Computed values

the Mo-terminated A15 Mo3Si(001) / 7 atomic planes of N-terminated rock-salt TiN(111) / Mo-terminated A15 Mo3Si(001) junction (lowest layer listed first, matched at 3:10:3 surface cells, strain within 3.9%, close-packed rows parallel) was studied in r²SCAN (remark: an idealized interface; a lower structure may exist), where its interfacial separation between TiN and the underlying Mo3Si equals 1.24 Å, its smallest silicon-nitrogen distance between the lower Mo3Si and the TiN equals 1.79 Å, its smallest silicon-titanium distance between the lower Mo3Si and the TiN equals 2.71 Å, its smallest molybdenum-nitrogen distance between the lower Mo3Si and the TiN equals 1.97 Å and its smallest molybdenum-titanium distance between the lower Mo3Si and the TiN equals 2.78 Å.
Within r²SCAN, hcp Ru(0001) (bottom) / RuAl(110) in the CsCl structure (top) (bottom layer first, 10 lower to 5 upper surface cells, strain at most 2.5%, close-packed rows parallel) (remark: an idealized interface) is found to have an interlayer separation at the Ru/RuAl interface, Ru underneath of 2.23 Å, a shortest cross-interface Ru-Al distance, bottom Ru to top RuAl of 2.62 Å and a shortest Ru-Ru distance (between the lower Ru and the upper RuAl) of 2.55 Å.